Calculated properties

Compound & Symmetry & Case & Theory & Result \\
\hline
Bi2In8Au(100) & C2/m & slab thickness = 8.5 Å & DFT-HSE06 & work function 3.68 eV \\
BaV2P4O14 & P-1 & Sn substituting for V, 1 in 4 & HSE12s & theoretical gap between filled and empty levels 0.315 eV; net spin moment of the cell 7 μB; largest spin moment on one atom 2.293 μB \\
CdLiPSe4(100) & I-4 & slab thickness = 9.3 Å & DFT-r2SCAN & electron affinity 3.79 eV \\
In2NP & P3m1 & Te dopant on a P site (TeP) (site 1 of 2), site fraction 1/8 & BEEF-vdW & substitution energy 0.39 eV \\